DFT results

## tetragonal Ag₂BeSnTe₄ (silver beryllium tin telluride) (I4̄)
the study of doping limits (r2SCAN+rVV10, against HSE06's band edges) results
p-type doping limit above the valence-band top: -0.12 eV
n-type doping limit below the conduction-band bottom: 0.37 eV